First-principles data

Formula & Symmetry & Case & Theory & Result \\
\hline
ordered Ba$_{0.25}$Sr$_{0.75}$O & Pm$\bar{3}$m & point defect $\mathrm{Se_{O}}$ (next to 2 Ba and 4 Sr), 1/16 substitution & r2SCAN meta-GGA & lattice constant a 5.359 Å; mean distance from the doped site to its 6 nearest neighbours 2.891 Å; change in volume per atom 5.022 % \\
NiCo$_{4}$WSi$_{9}$ & R3m & - & r2SCAN meta-GGA & lattice constant a 3.786 Å; lattice constant c 46.89 Å \\
Ba2LaTaO6 & R-3 & Ca substituting for Ba, 1 in 8 & HSE06 hybrid DFT & lattice constant a 6.115 Å; lattice constant c 14.74 Å; mean distance from the doped site to its 3 nearest neighbours 2.457 Å; change in volume per atom -1.183 % \\
Mg$_{2}$SrO$_{3}$ & Immm & - & r2SCAN meta-GGA & lattice constant a 3.359 Å; lattice constant b 4.133 Å; lattice constant c 10.54 Å; density 4.181 g/cm³; mean distance to the nearest neighbour 2.120 Å; mean distance from Sr to its 8 nearest neighbours 2.687 Å \\